DFT results

r²SCAN+rVV10 gives orthorhombic TiRu2PtAl2 (Cmmm, #65) an enthalpy of formation of -0.95 eV/atom.

PBEsol predicts that tetragonal CsKAl2Pb2 (P4mm, #99) has a V/N of 33.7 Å³ per atom.